Computed values

compound	symmetry	case	method	remark	result	experiment
KLaCr2O6	P4/mmm, No. 123	at a pressure of 2 GPa	DFT (PBE)	-	net magnetization 0.40 Bohr magnetons per atom	-
ordered Sc0.5In0.25Al0.25N	P2/m, No. 10	-	DFT (LDA)	-	formation energy from the elements -1.50 eV atom⁻¹	-
wurtzite gallium arsenide	P63mc, No. 186	-	hybrid DFT (HSE06)	-	computed E_g (direct) 1.170 eV	GaAs (cubic, F-43m): band gap = 1.4 eV (298 K)
ordered W0.25Mo0.75S0.75Se1.25	P3m1, No. 156	under biaxial strain of -3.6% in the (0001) plane	DFT (LDA)	doubtful: the gap is so narrow that the bands may be inverted	electron effective mass m* 0.50 m_0	-
ordered Cs0.5Rb0.5PbF3	P4/mmm, No. 123	-	PET-MAD-S 1.6 (machine-learned potential)	without LO-TO splitting	ω_max(Γ) 393 cm-1	-
MnPdCoNi5	Pmm2, No. 25	-	DFT (PBEsol)	-	crystal density 9.541 g/cm3; mean NN distance 2.479 Å; a 3.542 Å; b-axis length 3.557 Å; lattice parameter c 7.097 Å; ⟨d⟩ from the Pd site to its 12 NNs 2.532 Å	-
Bi2InSbTe6	-	sheet, +0.5% biaxial strain in its plane	MACE-MPA-0 (machine-learned potential)	-	total energy per atom referenced to zero strain 0.330 meV per atom; average in-plane stress (tensile positive) 0.312 N/m	-
ordered W0.5Mo0.5	Cmmm, No. 65	-0.8% strain applied along the [001] axis	DFT (PBE)	-	a 3.179 Å; b-axis length 4.503 Å; lattice parameter c 4.446 Å; crystal density 14.60 g/cm3; mean NN distance 2.733 Å; shortest bond length from Mo to its first coordination sphere 2.733 Å	-